elementary step CO₂* → CO* + O* on CO-precovered Ir(111) (3.9 CO/nm²), slab area 1.03 × 10⁻¹⁴ cm² per cell; harmonic transition-state theory on RPBE//rev-vdW-DF2 (remark: the reactant is unbound in this method, so this means little); decadic logarithm of the forward rate coefficient in s⁻¹ at 200 °C -3.1; decadic logarithm of the forward rate coefficient in s⁻¹ at 300 °C -0.7; decadic logarithm of the forward rate coefficient in s⁻¹ at 400 °C 1.0
fluorinated monoclinic HfO2(-111), with 18.3 F per nm², surface Hf atom (bonded to 3 O, 4 F and H; 2.2 Å below the adsorbate-free surface's top heavy atom) beside intact adsorbed ZnEt2, coverage 0.76 per nm²; PBEsol ΔSCF on r²SCAN+rVV10 geometries (remark: its lab check passed, but had no case like this; the surface is metastable, as it has a lower form; its calibration, in a metal, may not carry over; a bond of the surface opens; less sure, as electrons probably drifted into a level that the hole pulls down; less sure for a transition metal in a compound); E_B(Hf 4f7/2) (adsorbate-free surface E_vac = 0, calibrated to one experimental line) 24.05 eV